At the PBEsol ΔSCF on r2SCAN+rVV10 geometries level, a C atom (in a molecule with no bond to the surface; bonded to H, O and 2 C) of intact adsorbed iPrOH on amorphous SiO2 with 4.1 OH groups/nm² (coverage 0.69 per nm²) (remark: its lab check passed, but had no case like this; one small patch, and a learned potential made the glass; the surface is metastable, as it has a lower form) shows a core-level C 1s binding energy (from the vacuum level of the adsorbate-free surface, calibrated to one measured line) of 292.05 eV.